Computed values

When K₃GaWN₄ (space group Pnna) is calculated with HSE, the computed band gap is 2.97 eV.
We ran r²SCAN on ScAl19As20 (space group P-4) and found that its computed band gap is 1.84 eV.